Computed values

[harmonic transition-state theory on optB88-vdW//rev-vdW-DF2] reaction SiI* → I* + Si* on Mo/Si-terminated tetragonal MoSi2(110) (remark: the same calculation in rev-vdW-DF2 missed its lab check on barriers; no saddle, as the path falls straight to the products): base-10 logarithm of the forward reaction rate constant in s⁻¹ at 200 °C = 11.8, base-10 logarithm of the forward reaction rate constant in s⁻¹ at 300 °C = 11.9, base-10 logarithm of the forward reaction rate constant in s⁻¹ at 400 °C = 11.9, log10 of the reverse rate coefficient in s⁻¹ per surface site at 300 °C, for unit coverages of the reacting species = 8.4
[harmonic transition-state theory on r2SCAN+rVV10//rev-vdW-DF2] step in which adsorbed CH2C(CH2)CH2O and adsorbed O react to give adsorbed CH2C(CH2)CHO and adsorbed OH on Ru(0001) (remark: the same calculation in rev-vdW-DF2 missed its lab check on barriers): lg(kf/s⁻¹) at 200 °C, site-normalised, unit coverages = -3.9, lg(kf/s⁻¹) at 300 °C, site-normalised, unit coverages = -0.9, lg(kf/s⁻¹) at 400 °C, site-normalised, unit coverages = 1.2, log10 of the reverse rate coefficient in s⁻¹ per surface site at 300 °C, for unit coverages of the reacting species = 2.5